First-principles data

crystal; symmetry; case; theory; remark; workfunction [eV]
LiCrRu2; Fm-3m; (110) surface, 10.3 Å film; r2SCAN; doubtful; 3.84